ordered Cs$_{1.5}$Rb$_{0.5}$Te (space group P$\bar{4}$m2) by HSE06 => mean electron effective mass 0.33 m_e
ordered Sc$_{0.2}$In$_{0.6}$Ga$_{0.2}$N (space group R3m) by LDA => mean electron effective mass 0.10 m_e
ZnSiN$_{2}$ (space group R3m) by r2SCAN+rVV10 => mean electron effective mass 0.26 m_e
Au2Al2SeS3 (space group C2) by HLE17 => mean electron effective mass 0.31 m_e
ordered Zn$_{0.25}$Cd$_{0.75}$S$_{0.25}$Se$_{0.5}$Te$_{0.25}$ (space group Cm) by PBEsol => mean electron effective mass 0.07 m_e
ZrSn2O6 (space group P-31m) by PBEsol => mean electron effective mass 0.38 m_e
MgZn5Se6 (space group P3m1) by LDA => mean electron effective mass 0.11 m_e
Na$_{3}$Cu$_{2}$AuC$_{6}$ (space group C2/m) by r2SCAN => mean electron effective mass 0.31 m_e
In$_{6}$Te$_{3}$Se$_{2}$S (space group P1) by r2SCAN => mean electron effective mass 0.20 m_e
SrCaNI (space group P63mc) by r2SCAN => mean electron effective mass 0.68 m_e
NaInTiF$_{6}$ (space group P312) by r2SCAN+SOC (remark: doubtful) => mean electron effective mass 5.94 m_e
OsAs$_{4}$ (space group C222$_{1}$) by PBEsol (remark: doubtful) => mean electron effective mass 0.52 m_e
RaSnCl$_{6}$ (space group R$\bar{3}$) by r2SCAN => mean electron effective mass 0.69 m_e
As$_{2}$TeSeCl$_{2}$ (space group P$\bar{1}$) by rVV10 (remark: doubtful) => mean electron effective mass 0.48 m_e
ordered Hg$_{0.75}$Zn$_{0.25}$Se (space group I$\bar{4}$2m) by HSE06 => mean electron effective mass 0.03 m_e
Sn3N4 (space group Pnma) by r2SCAN => mean electron effective mass 0.11 m_e
NaInS2 (space group P-3m1) by r2SCAN => mean electron effective mass 0.53 m_e
BeMg$_{3}$S$_{4}$ (space group P$\bar{4}$3m) by LDA => mean electron effective mass 0.42 m_e
K2Mg3GeP4 (space group C222) by PBEsol => mean electron effective mass 0.40 m_e
ordered Al$_{0.25}$In$_{0.25}$Ga$_{0.5}$Sb$_{0.75}$As$_{0.25}$ (space group Cm) by r2SCAN (remark: doubtful) => mean electron effective mass 0.13 m_e
CaZrO$_{3}$ (space group R$\bar{3}$) by r2SCAN+rVV10 => mean electron effective mass 2.03 m_e
AsTeS$_{2}$ (space group P1) by optB86b-vdW (remark: doubtful) => mean electron effective mass 0.26 m_e
La$_{2}$InSbTe$_{6}$ (space group Cm) by rVV10 => mean electron effective mass 0.38 m_e
ScTiNO$_{2}$ (space group I2$_{1}$2$_{1}$2$_{1}$) by r2SCAN+rVV10 => mean electron effective mass 0.72 m_e
Cu$_{2}$CdSiSe$_{4}$ (space group I$\bar{4}$2m) by optB88-vdW (remark: doubtful: the gap is so narrow that the bands may be inverted) => mean electron effective mass 0.04 m_e
Fr$_{2}$Cu$_{2}$TiTe$_{4}$ (space group C222) by r2SCAN => mean electron effective mass 0.81 m_e
MgAg2SiS4 (space group I-4) by PBEsol => mean electron effective mass 0.22 m_e
B5PAs3Sb (space group R3m) by r2SCAN => mean electron effective mass 0.31 m_e
SrPH (space group R3m) by PBEsol => mean electron effective mass 0.37 m_e
CsRbLi3Br5 (space group Cm) by WC => mean electron effective mass 0.35 m_e
ordered Al$_{0.5}$Ga$_{0.5}$VO$_{4}$ (space group C2/m) by MS-B86bl (remark: doubtful) => mean electron effective mass 4.22 m_e
Hf2N2S (space group P63/mmc) by HSE06 => mean electron effective mass 0.42 m_e